DFT results

Ni2O2F (C2/m) | r2SCAN | ρ_calc: 5.37 g/cm3 | formation energy with respect to competing phases: 104 meV per atom | E_coh per atom: 4.53 eV/atom | density of states at the Fermi level: 0.07 per eV per atom
V2O(PO4) (I41/amd) | r²SCAN+U | ρ_calc: 3.91 g/cm3 | formation energy with respect to competing phases: -37 meV per atom